First-principles data

compound; space group; system; theory; remark; result
Ti; P63/mmc; Pb substituting for Ti at the unstable stacking fault for 1/3[-12-10] slip on (10-10); RPBE on r2SCAN geometries; not checked against measurements; "segregation energy at the site closest to the fault plane (negative = bound) -0.197 eV; E_seg at the most stable site near the fault, negative for binding -0.359 eV"
the second intermediate in the aqueous cleavage of the Si-O bond of Si(OH)F2-OSiH3 (a cluster model of SiO2) by OH⁻; -; "4 further explicit waters, etchant at 1 mol/L, associative path; at this point: adduct"; ωB97M-V/SMD//B3LYP-D4; -; "Si–O(leaving group) Wiberg bond index 0.63; IAO charge on the central Si atom 1.94 e; partial charge on the leaving oxygen from intrinsic atomic orbital analysis -1.01 e"